RPBE ΔSCF on r2SCAN+rVV10 geometries run on bare (111)-oriented aluminum surface, surface Al atom (bonded to 9 Al, and to O and N of the adsorbate; 0.2 Å above the adsorbate-free surface's top heavy atom) beside intact adsorbed NO, surface coverage 0.91 nm⁻² (remark: its lab check passed, but had no case like this; at best metastable, as a reacted form is lower) finished: Al 2p3/2 binding energy (referenced to the Fermi level, calibrated to one measured line) = 72.92 eV, Al 2p3/2 core-level shift with respect to the substrate line = 0.28 eV